Computed values

Q: What does r2SCAN molecular dynamics give for a recoiling N atom in GaN in P63mc (wurtzite structure, bonded to 4 Ga, 192-atom cell at 0 K, kicked about 3° off [10-10], 59° from pointing at a bonded neighbour, on a line that passes 0.5 Å from the Ga atom 3.7 Å ahead, one trajectory after a recoil of 20.6 eV)?
A: The displacement of the primary knock-on atom from its lattice site at 2.67 fs is 0.44 Å, the displacement of the primary knock-on atom from its lattice site at 4.02 fs is 0.66 Å, the displacement of the primary knock-on atom from its lattice site at 5.39 fs is 0.87 Å, the displacement of the primary knock-on atom from its lattice site at 8.28 fs is 1.29 Å, the displacement of the primary knock-on atom from its lattice site at 11.4 fs is 1.70 Å and the displacement of the primary knock-on atom from its lattice site at 17.7 fs is 2.41 Å.